Calculated properties

amorphous InGaZnO4, Zn atom (bonded to 5 O; 2.40 Å from the defect) at interstitial H (charge -1; as a hydroxyl; nearest metals Zn at 2.4 Å, Zn at 2.5 Å, Ga at 2.5 Å, Ga at 2.5 Å and In at 2.8 Å)
functional: r2SCAN
remark: such values missed their lab check; a learned potential made the glass; metals trap two of the electrons, and in HSE06 such forms are almost never as stable as charge +1
C_Q (e²qQ/h) of ⁶⁷Zn: 15.7 MHz
EFG tensor asymmetry: 0.58